Q: What does PBEsol+DMFT give for FeIn [P6/mmm]?
A: The largest long-lived d-shell local moment in the paramagnetic state is 1.985 μ_B and the largest instantaneous d-electron local moment is 2.423 μ_B.